Simulation summary

interstitial O near the interface of Al2O3 on Ga-terminated GaAs(001), 6.2 Å into the amorphous Al2O3 from interface 1, the upper cation-terminated (001) face of GaAs against Al2O3, bonded to 1 Al + 1 O at charge 0, bonded to 3 Al at charge -2
functional: r2SCAN
remark: one site in one model; one charge is only metastable; the defect moves or rebonds away from this site; not converged with the cell's size; its depth differs with its charge; the same calculation in HSE06 missed its lab check
trap energy E_T − E_V for the 0/-2 transition, with respect to the GaAs valence band: -0.66 eV

interstitial H near the HfO₂/GaAs(110) interface, 1.7 Å into the amorphous HfO2 from interface 2, the lower (110) face of GaAs against HfO2, bonded to 1 O at charge +1, bonded to 1 Ga + 1 Hf at charge -1
functional: HISS
remark: one site in one model; one charge is only metastable; the H stays a proton, with its electrons on the stack's own atoms; the same calculation in HSE06 missed its lab check
trap energy E_T − E_V for the +1/0 transition, with respect to the GaAs valence band: 1.75 eV